Computed values

| compound | symmetry | method | remark | ΔE_f [eV per atom] |
|---|---|---|---|---|
| MgGe2O5 | C2/c | hybrid DFT (HSE06) | - | -2.04 |
| rhombohedral ScInSe2 | R3m | hybrid DFT (HSE06) | - | -1.34 |
| MgBeSe2 | I-42d | DFT-LDA | doubtful: it includes the strain energy of another functional's geometry | -0.99 |
| NaSr3PbB3N6 | R-3m | PET-OMAD-S (machine-learned potential) | - | -0.90 |
| monoclinic Ga5NPAs3 | Cm | WC | doubtful: it includes the strain energy of another functional's geometry | -0.30 |
| tetragonal Mg5La2Y | I4/mmm | DFT (r2SCAN) | - | -0.10 |
| monoclinic Cu4Si2SeS5 | Cm | PET-OMAD-S (machine-learned potential) | - | -0.46 |
| Ga6PSb4As | C2 | PET-OMat-S (machine-learned potential) | - | -0.19 |
| monoclinic CsKSr2STe2 | Cm | PET-MAD-S 1.6 (machine-learned potential) | - | -1.66 |
| SrAuP | Immm | SOGGA | doubtful: it includes the strain energy of another functional's geometry | -0.82 |
| hexagonal Zr3Rh2PdIn3 | P-62m | DFT (r2SCAN) | - | -0.74 |
| ScInSi2O7 | Imma | DFT (PBEsol) | - | -2.76 |